- low-density amorphous structure of InGaZnO4 at 4.75 grams per cubic centimetre, O atom (bonded to 1 In, 1 Ga and 1 Zn; to 2 In and 1 Ga without the defect; 2.87 Å from the defect) at an O vacancy holding one H (charge -1; as H on metal; the missing O was bonded to 2 In and 1 Zn; nearest metals Zn at 1.8 Å, In at 2.3 Å, In at 2.3 Å, Ga at 3.2 Å and Ga at 3.7 Å): DFT (r2SCAN) (remark: not checked against measurements; a learned potential made the glass; metals trap two of the electrons, and in HSE06 such forms are almost never as stable as charge +1; without the cell's charged background, about 0.2 eV higher per unit of positive charge; with the core hole its sign may differ) initial-state ΔBE(O 1s) vs. the O mean in the defect-free film -0.07 eV, initial-state ΔBE(O 1s) vs. the same atom without the defect -0.01 eV
- amorphous form of In2O3, O atom (bonded to 3 In; 3.83 Å from the defect) at interstitial H (charge -1; as a hydroxyl; nearest metals In at 2.6 Å, In at 2.7 Å, In at 2.8 Å, In at 2.8 Å and In at 3.1 Å): DFT (r2SCAN) (remark: not checked against measurements; a learned potential made the glass; it may ionize in a larger cell; metals trap two of the electrons, and in HSE06 such forms are almost never as stable as charge +1; includes a lasting rearrangement of the glass; without the cell's charged background, about 0.2 eV higher per unit of positive charge; with the core hole its sign may differ) initial-state ΔBE(O 1s) vs. the O mean in the defect-free film -0.45 eV, initial-state ΔBE(O 1s) vs. the same atom without the defect -0.35 eV